Calculated properties

Q: What does scalar-relativistic ωB97M-V give for an isolated pair of neutral Li and Y atoms (lowest electronic state found, head-on collision, by centre-of-mass energy) (remark: not checked against measurements)?
A: The closest-approach distance at 1 eV is 1.986 Å, the closest-approach distance at 3 eV is 1.645 Å, the closest-approach distance at 10 eV is 1.302 Å, the closest-approach distance at 30 eV is 1.023 Å, the closest-approach distance at 100 eV is 0.724 Å and the closest-approach distance at 300 eV is 0.501 Å.